Task: estimate the DFT (LDA) result for Tl4Ga4SeSTe6 [Amm2] (remark: doubtful: it includes the strain energy of another functional's geometry).
Answer: enthalpy of mixing ΔH_mix from the Cmcm end members Tl2Ga2SeTe3 and Tl2Ga2STe3 0.207 meV atom⁻¹